| Compound | System | Functional | Remark | Number of severed backbonds in the slab cell |
|---|---|---|---|---|
| initially bare Rh(100), after adsorbing 13.9 O per nm² | 1.15 nm² cell | r2SCAN+rVV10 | a rebuilt layer, which a real surface needn't reach; its electronic state is in doubt | 16 |
| HCl-adsorbed a-HfO₂ (0.8 HCl/nm², initially bare surface) | lateral cell area of 1.20 nm² | r2SCAN+rVV10 | one patch of a glass that a learned potential made | 0.0 |